First-principles data

According to transition-state theory on rev-vdW-DF2//r2SCAN+rVV10, the reaction [C2H3O2]* + Ru(dmbd)(CO)3 → [C2H3O2]Ru(dmbd)(CO)2* + CO (Ru(dmbd)(CO)3 = tricarbonyl(2,3-dimethylbutadiene)ruthenium) at a full inhibitor layer of acetic acid (bound by AcOH + OH* → C2H3O2* + H2O; 0.7 per nm²) on SiOCH model surface of methylated a-SiO2 (2.8 Si-CH3/nm², 1.4 OH/nm²) (in-plane cell area 1.45 nm², pressure of the gas 10 Pa) (remark: not checked against measurements; from a constrained structure, not a true saddle; one patch of a glass that a learned potential made; the slab may have a lower form; with estimated vibrations) has a log10(r_net / s⁻¹) per site at 150 °C, competing reactions neglected of -19.2, a log10(r_net / s⁻¹) per site at 250 °C, competing reactions neglected of -16.0 and a log10(r_net / s⁻¹) per site at 350 °C, competing reactions neglected of -13.9. At the B2GP-PLYP-D3(BJ)//ωB97X-D3(BJ) level, the gas-phase DEA reaction MnCl(CO)2 + e⁻ → Mn(CO)2 + Cl⁻ (remark: not checked against measurements; spin-contaminated) shows a thermochemical onset at 0 K of 0.36 eV. According to HSE06, Co on Hf's site in HfZrO4 (Pc) (net spin 4 μB at charge -1 and 3 μB at charge -2) (remark: such values missed their lab check) has an E(q = -1, Req of q = -2) − E(q = -1, Req of q = -1) of 1.00 eV, a SHR in charge state -1, from the geometry of charge state -2 of 22, an effective harmonic phonon energy of the q = -1 potential energy curve in the -1/-2 configuration coordinate diagram of 39 meV, an E(q = -2, Req of q = -1) − E(q = -2, Req of q = -2) of 1.16 eV, a SHR in charge state -2, from the geometry of charge state -1 of 26 and an effective harmonic phonon energy of the q = -2 potential energy curve in the -1/-2 configuration coordinate diagram of 38 meV. According to LDA, GaN (wurtzite), Gd content 8.33% of cation sites (biaxially strained (-2%) (0001) film, single Ga44Gd4N48 SQS, coherent polarization reversal through the layered hexagonal phase) has a Ps along c (ΔP/2) of 138.6 μC/cm².